LDA+U run on Ba1 Cu2 O2 in I4₁/amd, no. 141, biaxially strained by -1.5% in the (100) plane finished: CBM effective mass = 0.34 mₑ
PBEsol run on Fe9Pt2Pd in P4/mmm finished: DOS within ~0.4 eV of E_F = 1.109 states/eV per atom, spin polarization near the Fermi level = -53.49 %, largest single-site spin moment (m_max) = 2.743 μ_B
PBEsol run on Mn3FeNi4 in P4/mmm, +1% biaxial strain in the (001) plane finished: volume per atom = 12 Å3/atom
PBE+U run on Dy3 Eu1 Si6 Zn5 in Cmc2₁, no. 36 finished: E_form = -0.4 eV/atom